Nb (Im-3m), free-standing 1.09 nm diameter [110] nanowire, 24 atoms per repeat, 300 K, current along the wire / r²SCAN (remark: not checked against measurements; magnetic here, unlike the bulk, perhaps spuriously; functionals differ widely on its moments; the k-mesh may miscount a channel) / ballistic conductance G_b with E_F shifted by -0.2 eV: 9.38 G₀ / ballistic conductance G_b with E_F shifted by -0.1 eV: 9.22 G₀ / ballistic conductance G_b with E_F shifted by +0.1 eV: 6.47 G₀ / ballistic conductance G_b with E_F shifted by +0.2 eV: 7.70 G₀
neutral Al atom interacting with a neutral Sc atom in vacuum, lowest-energy electronic solution found, vs. two non-interacting atoms / scalar-relativistic MP2 (remark: not checked against measurements) / interaction energy at a separation of 0.45 Å: 858.4 eV / interaction energy at a separation of 0.5 Å: 633.3 eV / interaction energy at a separation of 0.6 Å: 372.5 eV / interaction energy at a separation of 0.7 Å: 239.8 eV / interaction energy at a separation of 0.8 Å: 164.7 eV / interaction energy at a separation of 0.9 Å: 113.5 eV